A C atom (in a molecule with no bond to the surface; bonded to 3 H and C; one of 4 alike) of intact adsorbed Si(OEt)4 on hydroxylated α-Al2O3(0001), with 15.3 bridging OH per nm² (coverage 0.73 per nm²) was studied in PBEsol ΔSCF on r²SCAN+rVV10 geometries (remark: its lab check passed, but had no case like this), where its core-level C 1s binding energy (from the vacuum level of the adsorbate-free surface, calibrated to one measured line) equals 289.59 eV.